First-principles data

| Crystal | Space group | System | Method | Remark | Result |
|---|---|---|---|---|---|
| Ge4SeS3 | P-1 | Bi on S's site, an ordered alloy, on the 2i site with 3 Ge neighbours at a mean 2.43 Å | r²SCAN+rVV10 | - | unpaired electrons (charge +1) 0.0; unpaired electrons (charge 0) 1; unpaired electrons (charge -1) 0.0; local moment on the Bi atom (charge 0, in its PAW sphere) 0.28 μB |
| complexation reaction [ReO3(OH)(H2O)] + H3PO4 → [ReO3(H2PO4)(H2O)2] in water | - | ligand, in any protonation state: phosphate | r²SCAN-D4/SMD//B3LYP-D4 with no outer waters | not checked against measurements, and ωB97M-V/SMD's mean absolute error on binding constants is 9.3 log units | log10 of the equilibrium constant at 25 °C -0.1 |
| SiBr adsorbed on Sc/Si-terminated ScSi(010) (axes c < a < b) | - | - | rev-vdW-DF2 | an adsorbate has partly split; some starts fell apart, so it may be short-lived | shortest bond from adsorbate Si to surface Si 2.32 Å; shortest bond from adsorbate Si to surface Sc 2.72 Å; shortest bond from adsorbate Br to surface Sc 2.82 Å; Si-Br bond length within the adsorbate 2.90 Å |
| α-cristobalite SiO2(101) with 4.9 single silanols per nm² | - | reaction Zn-O-H* + TiCl4 → Zn-O-TiCl3* + HCl (next cycle's ligand exchange; following O-H* + ZnMe2 → O-ZnMe* + CH4 and then O-ZnMe* + H2O → O-Zn(OH)* + CH4; the grafted Zn is bonded to one O and one OH of the surface), 1.63 nm² cell | r²SCAN+rVV10 | not checked against measurements; other bonds change too | reaction energy (from the separated reactants to the separated products) -0.44 eV; reaction energy (from the separated reactants to the adsorbed products, before desorption) -0.79 eV; desorption energy of the gaseous product 0.35 eV |
| Si-I | - | Ge–Cu complex (Ge_Si–Cu_i), charge 0, spin 1/2, about C2v symmetry, nucleus: Si with 4 Si at 2.35 Å, 4.77 Å from the atom with the most spin, mean of 2 alike | r²SCAN on HSE06 geometries | probably depends on the cell's size; the isotropic part lacks core polarization | isotropic ²⁹Si hyperfine coupling a -68.4 MHz; axial ²⁹Si hyperfine coupling b (A∥ = a + 2b) -2.42 MHz |
| a-HfO2-coated a-InGaZnO4 | - | O atom (bonded to 3 Hf at 2.03 to 2.07 Å; 2.4 Å from the defect's centre; 1.9 Å into the amorphous HfO2 from the interface) at an O vacancy (charge 0; 1.8 Å into the amorphous HfO2 from the interface) in a stack | r²SCAN ΔSCF on HSE06 geometries | atoms' shifts narrowly missed their lab check; one small model of the interface; this charge may be bound only by the small cell | core-level O 1s binding-energy shift (relative to the mean line inside the amorphous HfO2 without the defect) 0.17 eV |
| the reaction H2* → 2 H* on Al-terminated Al3Ta(110) precovered with 17.2 Al per nm² | - | 1.4 nm² cell | RPBE//rev-vdW-DF2 | - | reverse activation barrier from the separately adsorbed products 1.05 eV; energy of the transition state relative to the gas-phase reactant 1.32 eV; energy of the transition state less that on the clean surface, both relative to the gas 0.23 eV |
| SiH3N(CH3)2* → SiH2N(CH3)2* + H* on Cl-precovered, Si-terminated TaSi2(10-12) (7.9 Cl/nm²) | - | supercell area of 1.53 nm² | RPBE//rev-vdW-DF2 | the surface itself rearranges; the layer rearranges into a higher form than its reference, and a lower one may exist; an adsorbed state may be short-lived; it may split as it lands; the layer has a lower arrangement that the search missed; may include a further rebuilding of the surface; the reactant is unbound in this method, so this means little | activation barrier from the adsorbed reactant 0.22 eV |
| wurtzite AlN | P63mc | Ge on Al's site next to a vacancy of Al, charge 0, spin 1, about C1 symmetry, nucleus: N with 3 Al at 1.87 Å, 3.47 Å from the atom with the most spin | HSE06 | - | net p spin on the atom (in its PAW sphere) 0.493 electrons |
| ZrHfO4 | Pc, no. 7 | La–Y complex (La_Hf–Y_Zr), defect with net charge 0 in the polar orthorhombic polymorph, (001) planes occupied alternately by hafnium and zirconium | r²SCAN | - | Bader charge of O (one atom 4.1 Å from the defect's centre) -1.32 e; Bader charge of O (one atom 4.6 Å from the defect's centre) -0.74 e; Bader charge of O (one atom 6.9 Å from the defect's centre) -1.34 e |
| cassiterite (SnO2) | - | Os-for-Sn substitution, charge +3, spin 1/2, about D2h symmetry, nucleus: O with 1 Os at 1.89 Å and 2 Sn at 2.18 to 2.23 Å, 1.89 Å from the atom with the most spin, mean of 4 alike | r²SCAN on HSE06 geometries | in a test radical the isotropic part was over 25% off the all-electron value | isotropic ¹⁷O hyperfine coupling a -9.28 MHz; axial ¹⁷O hyperfine coupling b (A∥ = a + 2b) -8.83 MHz |
| shorted MIM capacitor with a wurtzite AlN(0001) dielectric and Pt(111) electrodes | - | 8 cation planes thick, fcc Pt strained to fit the film, abrupt single-domain model, with 1 N removed and 1 O added for each outermost cation at its top interface, polarized toward the top interface, planes counted from the interface that the polarization points away from | r²SCAN+rVV10 | not checked against measurements; an electrode reconstructed | mean cation Bader charge in cation plane 7 2.41 e; mean cation Bader charge in cation plane 8 2.29 e |